DFT results

Formula & System & Theory & Result \\
\hline
W in place of one Ru atom 2.1 Å below the Al/Ru-terminated RuAl(110) surface & - & rev-vdW-DF2 & W height above the topmost atoms of the clean surface -1.75 Å; W offset from the lattice site 0.36 Å; r(W–nearest Ru) 2.43 Å; r(W–nearest Al) 2.73 Å; atoms-in-molecules (AIM) charge of tungsten -0.08 e; maximal displacement magnitude among host atoms 0.47 Å \\
W_Si defect in the topmost plane of the Si-terminated (011) surface of PtSi & axes b < a < c, W relaxes off the site & rev-vdW-DF2 & W height above the topmost atoms of the clean surface -1.54 Å; W offset from the lattice site 1.63 Å; r(W–nearest Si) 2.44 Å; r(W–nearest Pt) 2.57 Å; atoms-in-molecules (AIM) charge of tungsten 0.66 e; maximal displacement magnitude among host atoms 0.99 Å \\
tetragonal MoSi$_2$(112) slab with one atom of its terminating Si plane replaced by W & - & rev-vdW-DF2 & W height above the topmost atoms of the clean surface -0.20 Å; W offset from the lattice site 0.23 Å; r(W–nearest Si) 2.41 Å; r(W–nearest Mo) 2.53 Å; atoms-in-molecules (AIM) charge of tungsten 0.10 e; maximal displacement magnitude among host atoms 0.29 Å \\
W in place of one Ni atom 4.4 Å below the Ni-terminated δ-Ni2Si(100) surface & axes b < a < c & rev-vdW-DF2 & W height above the topmost atoms of the clean surface -4.23 Å; W offset from the lattice site 0.18 Å; r(W–nearest Si) 2.48 Å; r(W–nearest Ni) 2.61 Å; atoms-in-molecules (AIM) charge of tungsten 0.38 e; maximal displacement magnitude among host atoms 0.27 Å \\
W substituting for one Ir atom at a depth of 4.4 Å in Ir(111) & - & rev-vdW-DF2 & W height above the topmost atoms of the clean surface -4.39 Å; W offset from the lattice site 0.01 Å; r(W–nearest Ir) 2.70 Å; atoms-in-molecules (AIM) charge of tungsten 1.22 e; maximal displacement magnitude among host atoms 0.04 Å \\
W substituting for one Ti atom at a depth of 5.1 Å in Si/Ti-terminated Ti$_5$Si$_3$(0001) & - & rev-vdW-DF2 & W height above the topmost atoms of the clean surface -5.12 Å; W offset from the lattice site 0.11 Å; r(W–nearest Si) 2.57 Å; r(W–nearest Ti) 3.05 Å; atoms-in-molecules (AIM) charge of tungsten -0.30 e; maximal displacement magnitude among host atoms 0.08 Å \\